Benchmark for skutterudite CoAs3

Density: expt.: 6.73 g/cm³ (skutterudite); 6.821 g/cm³ (skutterudite, calculated from X-ray cell); 6.82 g/cm³ (skutterudite, 298 K, X-ray density) | calculated: r2SCAN+rVV10 6.9 g/cm³; r2SCAN 6.83 g/cm³; PBE 6.67 g/cm³